amorphous Ga-Zn-O with Ga:Zn = 1:5, Zn atom (with a share of the trapped electrons; neighbours O at 1.96, 1.97 and 2.04 Å; nearest metal Zn at 2.51 Å; 1.63 Å from the defect) at an O vacancy (charge 0; the missing O was bonded to 1 Ga and 3 Zn; nearest metals Zn at 1.5 Å, Zn at 1.6 Å, Zn at 1.6 Å, Ga at 2.6 Å and Zn at 3.2 Å) | r2SCAN (remark: not checked against measurements; a learned potential made the glass; with the core hole its sign may differ) | initial-state Zn 1s binding-energy shift (relative to its element's mean in the defect-free film) 0.46 eV | initial-state Zn 1s binding-energy shift (relative to the same atom without the defect) 0.42 eV
amorphous In-Zn oxide (In:Zn = 2:1), Zn atom (bonded to 4 O; 3.63 Å from the defect) at interstitial H (charge -1; as H on metal; nearest metals In at 1.8 Å, In at 1.9 Å, Zn at 2.9 Å, In at 3.0 Å and In at 3.2 Å) | r2SCAN (remark: not checked against measurements; a learned potential made the glass; usually not the lowest form at this charge; without the cell's charged background, about 0.2 eV higher per unit of positive charge; with the core hole its sign may differ) | initial-state Zn 1s binding-energy shift (relative to its element's mean in the defect-free film) 0.32 eV | initial-state Zn 1s binding-energy shift (relative to the same atom without the defect) 0.02 eV